Q: What does r²SCAN give for Hf at the symmetric [1-100] tilt grain boundary with (11-21) boundary plane in hcp Ru (solute on the roomiest Ru site, 0.84 nm² of boundary per solute atom) (remark: this method missed its lab check)?
A: The energy change on moving the solute from a substitutional site in bulk Ru to the segregation site is -0.50 eV.